DFT results

With r²SCAN+rVV10//rev-vdW-DF2, we obtain for the deposition of solid Ir from one Ir(CH<sub>2</sub>CHCH<sub>2</sub>)<sub>3</sub>(g) and 3 HCHO(g), releasing 3 CH<sub>2</sub>CCH<sub>2</sub>(g), 3 CO(g) and 9/2 H<sub>2</sub>(g) (remark: this method missed its lab check, putting depositions too far uphill) an electronic energy of reaction of 5.16 eV, a reaction Gibbs energy at 200 °C with all gaseous species at partial pressures of 1 bar of -0.35 eV, a reaction Gibbs energy at 300 °C with all gaseous species at partial pressures of 1 bar of -1.28 eV and a reaction Gibbs energy at 400 °C with all gaseous species at partial pressures of 1 bar of -2.22 eV.